Calculated properties

scalar-relativistic r2SCAN predicts that a free pair of neutral selenium and silver atoms (lowest electronic state found) has a HOMO energy at 0.3 Å of -3.61 eV, a HOMO energy at 0.35 Å of -2.28 eV, a HOMO energy at 0.4 Å of -4.06 eV, a HOMO energy at 0.45 Å of -2.08 eV, a HOMO energy at 0.5 Å of -2.27 eV and a HOMO energy at 0.6 Å of -2.31 eV.
transition-state theory on optB88-vdW//r2SCAN+rVV10 predicts that the reaction C4H10O3P* + H2O → BuPO3H2 + OH* at a full inhibitor layer of butylphosphonic acid (bound by BuPO3H2 + OH* → PC4H10O3* + H2O; 3.4 per nm²) on amorphous SiO₂ with 4.1 OH per 100 Å² of surface (1.45 nm² cell, gas at 10 Pa) (remark: r2SCAN+rVV10 missed its lab check on layers' densities and losses; one patch of a glass that a learned potential made; the saddle covers only part of the step; the slab has a lower form; the top comes before the co-reactant splits) has an Arrhenius activation energy of the surface reaction starting from the adsorbed state at 250 °C of 1.44 eV, a log k (base 10, k in s⁻¹) for the surface reaction from the adsorbed state at 250 °C of -1.1, a log10 of the reverse rate constant in s⁻¹ at 250 °C of 3.4 and a base-10 logarithm of the reactive sticking coefficient, 250 °C of -9.2.
r2SCAN predicts that an O atom (neighbours Ga at 1.83 Å (which has 4 O), Ga at 1.88 Å (4 O), Zn at 2.07 Å (5 O); 3.77 Å from the defect) at an O vacancy (charge 0; the missing O was bonded to 1 In, 2 Ga and 1 Zn; nearest metals Zn at 1.5 Å, Ga at 1.7 Å, Ga at 2.3 Å, In at 2.4 Å and Ga at 3.7 Å) in underdense amorphous InGaZnO₄ of density 5.53 g/cm³ (remark: such values missed their lab check; a learned potential made the glass) has a ¹⁷O quadrupole coupling constant (C_Q) of 4.95 MHz and an EFG asymmetry parameter η of 0.83.
LDA predicts that wurtzite-type Al₀.₇₅Sc₀.₂₅N with magnesium substituted on 8.33% and silicon on 8.33% of the cation sites (stress-free, one quasi-random Al28Sc12Si4Mg4N48 cell) has a stiffened longitudinal acoustic velocity along c of 8.95 km s⁻¹.
r2SCAN+rVV10 predicts that the reaction BH3(g) → BH2* + H* (dissociative adsorption; BH2 goes to the Ge atom and H to the Si atom) at the two atoms of one dimer (bare Si and bare Ge) on H/Si(001)-(2×1), H-covered everywhere but the reaction site (2.36 nm² cell) (remark: this method missed its lab check on barriers; other bonds change too) has a reverse reaction barrier of 0.25 eV.
harmonic transition-state theory on RPBE//rev-vdW-DF2 gives SiFI₂* ⟶ SiI₂* + F* at the Ni-terminated (100) facet of δ-phase Ni₂Si (lattice constants b < a < c) a log10 of the forward rate coefficient in s⁻¹ at 200 °C of -2.9, a log10 of the forward rate coefficient in s⁻¹ at 300 °C of -0.1 and a log10 of the forward rate coefficient in s⁻¹ at 400 °C of 1.9.
a mean-field microkinetic model on r2SCAN+rVV10//rev-vdW-DF2 (worse than guessing on published processes) predicts that RhSi deposition by thermal ALD on (011)-oriented, silicon-terminated RhSi (isostructural with MnP, b < a < c) exposed to [RhCl(CO)₂]2 and then SiH₃Cl in each cycle (doses: 10 Pa for 2 s then 100 Pa for 10 s, with 5 s purges) (remark: this model missed its lab check; growth from the precursor alone may be false; the model has no sink for the precursor's carbon, so any that stays limits growth; some by-products' volatility is assumed; saturation is unsure, as dense layers rebuild the surface; self-limited growth; the amount may depend on the film's assumed reach) has a net Rh gain per ALD cycle at a substrate temperature of 300 °C of 25 atoms/nm², a net Si gain per ALD cycle at a substrate temperature of 300 °C of 33 atoms/nm², a net Rh gain per ALD cycle at a substrate temperature of 400 °C of 28 atoms/nm² and a net Si gain per ALD cycle at a substrate temperature of 400 °C of 37 atoms/nm².
r2SCAN+rVV10 predicts that the MoN/o-HfO₂/MoN stack in short circuit ((001)-oriented Pca2_1 film, N-terminated (0001) electrodes) (8 cation planes thick, NiAs-type MoN strained to fit the film, abrupt single-domain model, polarization counted from cubic fluorite, polarity named as it started) (remark: not checked against measurements) has a bulk-averaged out-of-plane polar cation–anion offset Δz_bulk of 0.29 Å.
LAK on r2SCAN geometries predicts that an O atom (bonded to 4 Zn at 1.87 to 2.15 Å) in amorphous In-Ga-Zn oxide (In:Ga:Zn = 2:1:2) (defect-free, quenched sample 2) (remark: such values missed their lab check; a learned potential made the glass) has a ¹⁷O quadrupole coupling constant (C_Q) of -1.98 MHz.
r2SCAN gives an O atom (bonded to 3 Ga; 3.81 Å from the defect) at interstitial H (charge +1; as a hydroxyl; nearest metals Ga at 2.4 Å, Ga at 2.5 Å, Ga at 2.7 Å, Ga at 3.1 Å and Ga at 3.3 Å) in amorphous Ga2O3 (remark: not checked against measurements; a learned potential made the glass; includes a lasting rearrangement of the glass; without the cell's charged background, about 0.2 eV higher per unit of positive charge; with the core hole its sign may differ) an initial-state O 1s binding energy relative to the average for oxygen in the defect-free film of -0.02 eV and a defect-induced initial-state shift in the O 1s binding energy of the same atom of -0.05 eV.
ωB97X-D3(BJ) gives gaseous GaCl(OEt)⁻ (singlet, anion of: chloro(ethoxo)gallium) a zero-point energy of 1.917 eV.
HSE06 (partly with r2SCAN force constants) + T-matrix and Boltzmann transport gives Sr on Ga's site in zinc-blende GaAs (F-43m) (charge -1, Sr relaxed off the site, no free-carrier scattering, 1e20 defects/cm³) (remark: the same calculation in r2SCAN missed its lab check on dopants that give free carriers; the defect's scattering is probably a little low; from a small supercell, whose images affect the defect strongly) an average phonon-defect scattering rate at 0.5 THz due to force-constant changes only of 0.27 ns⁻¹, an average phonon-defect scattering rate at 1 THz due to force-constant changes only of 30 ns⁻¹, an average phonon-defect scattering rate at 1.5 THz due to force-constant changes only of 110 ns⁻¹, an average phonon-defect scattering rate at 2 THz due to force-constant changes only of 94 ns⁻¹, an average phonon-defect scattering rate at 3 THz due to force-constant changes only of 62 ns⁻¹ and an average phonon-defect scattering rate at 4 THz due to force-constant changes only of 29 ns⁻¹.
PBEsol on HSE06 geometries gives F on C's site next to interstitial O in 4H-SiC (P63mc) (4H polytype, charge 0, spin 1/2, on the quasi-cubic site of C, about Cs symmetry, nucleus: Si with 4 C at 1.89 to 1.91 Å, 3.15 Å from the atom with the most spin) (remark: probably depends on the cell's size) a net unpaired spin inside the atomic Voronoi polyhedron of 0.015 electrons.
ωB97M-V/SMD//B3LYP-D4 predicts that the second intermediate in the aqueous cleavage of the Hf-N bond of Hf(OH)3-NH2 (a cluster model of the oxidised surface of a nitride of Hf) by H2O2 (keeping its O-O bond) (3 further explicit waters, etchant at 1 mol/L, a path on which the metal first binds the new group; at this point: with the bond whole and a new group other than water on the metal) has a Wiberg index of the scissile Hf–N bond to the leaving group of 0.34, a charge of the central Hf in Knizia's intrinsic atomic orbital scheme of 1.67 e and a leaving N atom charge (IAO) of -0.79 e.
r2SCAN+rVV10 predicts that HfCp(NMe2)3 adsorbed on bare RuO2(110) (coverage 0.85 per nm², intact) (remark: the slab's magnetism is unchecked; the slab's magnetism is probably much exaggerated; at best metastable, as a reacted form is lower in r2SCAN+rVV10) has an E_def(surface) of 0.96 eV, a distortion energy of the adsorbate, E_dist,ads of 4.23 eV, an adsorbate-surface interaction energy relative to the deformed fragments of -7.78 eV and a nonlocal dispersion contribution to the adsorption energy of -1.31 eV.
RPBE//rev-vdW-DF2 predicts that the decomposition of N(CH₃)₂* to CH₃NCH₂* and H* on the Sc/Si-terminated (010) surface of ScSi indexed with c < a < b has an activation energy from the adsorbed reactant of 1.15 eV.
r2SCAN predicts that a sodium dopant on a zinc site complexed with interstitial hydrogen in zincite (ZnO) (charge 0, Cs symmetry, local vibrational mode: the highest of 4, mainly a stretch of O-H) has a harmonic frequency shift on replacing the defect's hydrogen with deuterium of -973.4 1/cm, a harmonic H/D frequency ratio with the defect's H replaced by D of 1.374 and a Δω_harm (¹⁶O → ¹⁸O at an O site 0.97 Å from the defect H) of -11.6 1/cm.
PBE0-D3(BJ)/SMD//B3LYP-D4 gives the SiON wet-etch step in which HF cleaves the Si-N bond of the model cluster Si(OSiH₃)₂(NH₂)-NHSiH₃ in water (3 further explicit waters, etchant at 1 mol/L, associative path) (remark: this method missed its lab check; probably overstates the barrier, as another protonated group would leave first; ωB97M-V's Si-N barriers are far below those from measured etch rates) a free energy of activation ΔG_act (25 °C, max. rise from reactants or any prior minimum) of 47.3 kJ/mol and a log10 of the pseudo-first-order Eyring rate constant per bond in s⁻¹ at 25 °C and 1 mol/L etchant of 4.5.
TASK predicts that interstitial H near the interface of SiO₂ on Si₀.₇₅Ge₀.₂₅(110) strained to Si (5.2 Å into the amorphous SiO2 from interface 2, bonded to 1 O at charge +1, bonded to 1 Si at charge -1) (remark: one site in one model; shallow levels aren't counted; its depth differs with its charge) has a stable charge state at the VBM of Si₀.₇₅Ge₀.₂₅ of 1 e and a q(E_F = E_CBM), Si₀.₇₅Ge₀.₂₅ of -1 e.
RPBE//r2SCAN+rVV10 predicts that the reaction O-Zr(NEtMe)3* + H2O → O-Zr(NEtMe)2(OH)* + HNEtMe (co-reactant's ligand exchange; following O-H* + Zr(NEtMe)4 → O-Zr(NEtMe)3* + HNEtMe; the grafted Zr is bonded to two O of the surface) on m-ZrO₂(1̄11) surface hydroxylated with 4.5 bridge-bonded OH per nm² (1.33 nm² cell) (remark: not checked against measurements) has an adsorption energy before reaction, E(adsorbed) − E(separated) of -0.43 eV, a reaction energy with both reactants and products at infinite separation of -1.24 eV, an energy change from the separated reactants to the separated products, at the energetically preferred site found of -1.89 eV, an energy of the adsorbed products relative to the separated reactants, before desorption of -0.46 eV and an energy cost of desorbing the gaseous product from the surface of -0.78 eV.
PBEsol on r2SCAN+rVV10 geometries predicts that tantalum substituting for aluminum at the 180-degree domain wall on (213̄0) in wurtzite AlN (an IDB* with a kink every 2½ cells, whose step moves those kinks, charge +2, one defect per 82 Å² of wall) (remark: not checked against measurements; uncorrected for its images' field, which can attract the wall) has an activation energy of the single wall step that crosses the defect, taken in the easier direction of 0.616 eV, a ΔE‡ of the domain-wall step through the defect, harder direction of 0.618 eV, an overall activation energy for the domain wall to cross the defect, easier direction of 1.047 eV and a maximum cumulative energy rise as the domain wall passes the defect, harder direction of 1.081 eV.
PBE0-D3(BJ)//ωB97X-D3(BJ) predicts that the gas-phase proton-transfer reaction SiH₂I₂ + HI → SiHI₃ + H₂ (remark: the same calculation in ωB97M-V missed its lab check on activation energies) has an activation enthalpy ΔH‡ at 298 K for the singlet pathway from isolated reactants of 135.2 kJ/mol.
r2SCAN gives amorphous indium gallium zinc oxide (In:Ga:Zn = 1:1:2 in atomic ratio) with interstitial fluorine (at a site where it rests at charge -1 as a fluoride ion, with F bonded to Ga at 1.90 Å, In at 2.22 Å, Fermi level at the conduction band minimum, against ½F2) (remark: a learned potential made the glass; not checked against measurements; one site in one model; includes a lasting rearrangement of the glass) an E^f (q = -1) of -3.08 eV.
HSE06 ΔSCF on r2SCAN+rVV10 geometries predicts that a Cl atom (bonded to Al; one of 2 alike) of intact adsorbed AlCl3 on amorphous Al₂O₃ surface at a coverage of 7.2 F atoms per nm² (coverage 0.90 per nm²) (remark: not checked against measurements; one small patch, and a learned potential made the glass; the surface is metastable, as it has a lower form; a bond of the surface opens) has a Cl 2p3/2 core-level shift (CLS) from the line of Cl bound to Al in gas-phase AlCl₃ of -1.29 eV.